DFT results

HSE06 run on CaAu2Ge2 (#139), fixed CaPd2Ge2 cell finished: N(E) within ~0.2 eV of EF = 0.240 states/eV per atom
LDA run on Hf2AlSi2 (#71), biaxial ε∥ = +1.6%, (010) plane finished: N(E) within ~0.2 eV of EF = 0.425 states/eV per atom
r2SCAN run on HfNbW2C4 (#65) finished: N(E) within ~0.2 eV of EF = 0.331 states/eV per atom
HSE06 run on Y2SnC (R-3m) finished: N(E) within ~0.2 eV of EF = 0.233 states/eV per atom, average band velocity magnitude at EF = 7.780 10⁵ m/s
AM05 run on In5P2Bi3 (#119) finished: N(E) within ~0.2 eV of EF = 0.068 states/eV per atom
r2SCAN+rVV10 run on PdNiGe (#129), biaxial ε∥ = -0.75%, (110) plane finished: N(E) within ~0.2 eV of EF = 0.158 states/eV per atom
r2SCAN run on Rh5Zn (Cmmm) finished: N(E) within ~0.2 eV of EF = 1.254 states/eV per atom
r2SCAN run on Sn2Si2Ge (R3m), -2.4% uniaxial strain along [0001] finished: N(E) within ~0.2 eV of EF = 0.031 states/eV per atom, strain energy = 6.219 meV per atom, uniaxial stress (tension positive) = -3.158 GPa
HSE06 run on TiIr5 (#65) finished: N(E) within ~0.2 eV of EF = 0.617 states/eV per atom
rVV10 run on NbWS3Te (#156) finished: N(E) within ~0.2 eV of EF = 0.546 states/eV per atom, G_VRH = 27.92 GPa, VRH-averaged elastic modulus E = 71.50 GPa, elastic stiffness constant C11 = 170.3 GPa, elastic stiffness constant C12 = 46.04 GPa, elastic stiffness constant C13 = 13.51 GPa
AM05 run on Pb2Ge3C (Imm2), on the lattice of Sn2Ge3C (remark: doubtful) finished: N(E) within ~0.2 eV of EF = 0.197 states/eV per atom
LDA (VWN) run on MgPt2Si (I4/mmm), on the lattice of MgPt2Ga finished: N(E) within ~0.2 eV of EF = 0.712 states/eV per atom, average band velocity magnitude at EF = 4.078 10⁵ m/s
HSE06 run on LaCd2SnGe (#107), fixed LaAg2SnGe cell finished: N(E) within ~0.2 eV of EF = 0.328 states/eV per atom
LDA run on FeCd2Ag (P4/mmm), +1% biaxial strain in the (001) plane finished: N(E) within ~0.2 eV of EF = 0.609 states/eV per atom, average band velocity magnitude at EF = 4.881 10⁵ m/s, spin polarization P close to the Fermi level = -43.23 %, maximum site-projected spin moment = 2.409 μB
r2SCAN run on Sc2ZnC (#194) finished: N(E) within ~0.2 eV of EF = 0.850 states/eV per atom
HSE03 run on CaNi2LiZn2 (#164) finished: N(E) within ~0.2 eV of EF = 0.390 states/eV per atom
MS0 run on β-Sn (#141), biaxial ε∥ = -1%, (110) plane finished: N(E) within ~0.2 eV of EF = 0.459 states/eV per atom, average band velocity magnitude at EF = 13.14 10⁵ m/s, isotropically averaged Drude plasma energy = 9.173 eV, orientationally averaged ρλ figure of merit = 8.475 10⁻¹⁶ Ω m²
LDA (VWN) run on ZrRh (#62), fixed ZrAl cell finished: N(E) within ~0.2 eV of EF = 0.660 states/eV per atom
HSE06 run on Zr4BN3 (#221) finished: N(E) within ~0.2 eV of EF = 0.273 states/eV per atom
HSE06 run on Cu3In (#221) finished: N(E) within ~0.2 eV of EF = 0.237 states/eV per atom, average band velocity magnitude at EF = 13.93 10⁵ m/s
rSCAN run on CuSnS3 (#148), -2.25% uniaxial deformation along [0001], cell otherwise fixed finished: N(E) within ~0.2 eV of EF = 0.695 states/eV per atom
SCAN run on FrPtF6 (#166), biaxial ε∥ = +2%, (0001) plane finished: N(E) within ~0.2 eV of EF = 1.707 states/eV per atom
PBEsol run on CdSn (#221), fixed InSn cell finished: N(E) within ~0.2 eV of EF = 0.497 states/eV per atom, average band velocity magnitude at EF = 11.94 10⁵ m/s
HSE06 run on BaMg2Cu2 (#139), fixed CaMg2Cu2 cell finished: N(E) within ~0.2 eV of EF = 0.449 states/eV per atom